r²SCAN+rVV10 run on β-Si3N4(0001) surface with 6.0 NH2 and 6.0 NH groups per nm², surface N atom (bonded to H and Si, and to Sb of the adsorbate; accepting an H bond from N, donating an H bond to N; level with the adsorbate-free surface's top heavy atom) beside the adsorbed product of the step N-H* + Sb(OEt)3 → N-Sb(OEt)2* + EtOH, surface coverage 0.67 nm⁻² (remark: the product may have lower forms) finished: N-H bond distance = 1.02 angstrom, N-Si bond distance = 1.72 angstrom, d(N–Sb_ads) = 1.99 angstrom, H···acceptor distance of the hydrogen bond accepted from N = 2.38 angstrom, donated H-bond length (H···N) = 2.15 angstrom